Simulation summary

* Li$_{2}$AsTaO$_{6}$ in R3, No. 146: DFT-PBE hole effective mass m$_{h}$* harmonically averaged over directions 3.617 m₀
* Fe$_{3}$Pt in P4/mmm, No. 123: DFT-PBEsol theoretical density 12.16 g cm⁻³, average nearest-neighbor distance 2.483 angstrom, a 2.876 angstrom, unit-cell edge length c 5.985 angstrom, mean bond length between the Pt site and its 8 nearest neighbours 2.618 angstrom
* MnTe in Cmc2$_{1}$, No. 36, ε_[010] = +0.75%, uniaxial: DFT-PBEsol (remark: doubtful) CBM effective mass 1.02 m₀
* TiSiC$_{2}$ in P6$_{3}$mc, No. 186: DFT-PBE theoretical minimum direct band gap 1.029 eV
* Fe3Co2Ni in Cmmm: revPBE magnetization M 2.1 μB per atom
* PdCo in Pm$\bar{3}$m, No. 221: SevenNet-0 (machine-learned potential) volume 13 Å^3/atom
* HfTiPb$_{2}$O$_{6}$ in Amm2, No. 38: MACE-MPA-0 (machine-learned potential) lowest zone-center optical phonon frequency (negative if imaginary) -66.15 cm⁻¹
* SnGeO4 in Pmn21, +2% biaxial strain in the (010) plane: vdW-DF-cx CBM effective mass 0.18 m₀
* GaBC in P$\bar{6}$m2, No. 187, with the lattice vectors of AlBC: DFT (r2SCAN) average nearest-neighbor distance 1.956 angstrom, mean bond length between the Ga site and its 18 nearest neighbours 2.725 angstrom
* Ga3Ni3P4Cl4 in Imm2: r2SCAN+rVV10 (remark: doubtful: it includes the strain energy of another functional's geometry) formation energy -0.5 eV per atom
* VMoS$_{2}$Se$_{2}$ in P3m1, No. 156, (0001) in-plane biaxial strain of -3%: PBE+D3(BJ) volume 17 Å^3/atom
* Ni$_{3}$Co$_{3}$FeMn in P$\bar{4}$m2, No. 115, (001) in-plane biaxial strain of -3%: r2SCAN+rVV10 magnetization M 1.7 μB per atom